DFT results

With rev-vdW-DF2, we obtain for ordered VMoS$_2$Te$_{0.5}$Se$_{1.5}$ (space group Pm) a D(E) averaged from about 0.4 eV below to about 0.4 eV above E$_F$ of 0.354 states/eV per atom, a spin polarization near the Fermi level of -22.25 %, a maximum local spin moment of 0.744 μ_B and an energy of mixing ΔE$_{mix}$ (reference states: VMoS$_2$Te$_2$ and VMoS$_2$Se$_2$, both in space group R3m) of 3.899 meV atom⁻¹.
With hybrid DFT (HSE06), we obtain for InAl$_2$As$_2$Sb (space group I$\bar{4}$m2) a volume of 26.8 A^3/atom.
With DFT (r2SCAN), we obtain for the (110) surface plane of MnFe$_2$F$_8$ (space group I$\bar{4}$2m) (film thickness 10.0 Å) (remark: not the ground state) an EA of 7.00 eV.
Calculations on the (110) surface plane of MgZrRhIn (space group F$\bar{4}$3m) (film thickness 9.3 Å) with vdW-DF-C09 (remark: doubtful: it includes the strain energy of another functional's geometry) yield a surface energy σ of 1.77 J/m2.
With DFT (r2SCAN), we obtain for a Mo$_{Nb}$ center in Nb$_3$Te$_4$ (space group P6$_3$/m) (site fraction 1/12) a lattice constant a of 10.78 angstrom, a lattice constant c of 3.657 angstrom, a mean dopant-site bond length (CN = 8) of 2.843 angstrom and a volumetric strain based on volume per atom of -0.423 %.
Calculations on the (11$\bar{2}$0) surface plane of ordered Si$_{0.5}$Sn$_{0.5}$ (space group P6$_3$mc) (4.2 Å thick hydrogen-passivated film) with hybrid DFT (HSE06) yield an EA of 2.45 eV.
Calculations on Nb$_{17}$ReN$_{18}$ (space group R3m) with hybrid DFT (HSE06) yield a D(E) averaged from about 0.4 eV below to about 0.4 eV above E$_F$ of 0.100 states/eV per atom.
With DFT (r2SCAN), we obtain for Ba2Mg2AsPO (space group Cmcm) a direction-averaged hole mass m$_h$ (harmonic mean) of 0.595 m_0 and an energy of mixing ΔE$_{mix}$ (reference states: Ba$_2$Mg$_2$As$_2$O and Ba$_2$Mg$_2$P$_2$O, both in space group I4/mmm) of 3.102 meV atom⁻¹.
Calculations on ordered Ag$_2$Mo$_{0.5}$W$_{0.5}$O$_4$ (space group F$\bar{4}$3m) with SCAN+rVV10 yield an electron effective mass m* of 0.66 m_0.
With r2SCAN+rVV10, we obtain for a neutral S-on-Pb antisite (site 3 of 3) in PbCdS2 (space group P1) (24-atom cell, from the pure elements) a formation energy of 2.22 eV.
With DFT-LDA, we obtain for a nanosheet of HfSeTe (space group Pm) (layer number N = 1) a calculated band gap of 0.00 eV.
Calculations on a V$_{O}^{0}$ center (site 3 of 3) in ordered Hf$_{0.75}$Zr$_{0.25}$O$_2$ (space group C2/m) (36-atom cell, chemical potentials of the pure elements) with MACE-MPA-0 (machine-learned potential) yield a formation energy of 5.68 eV.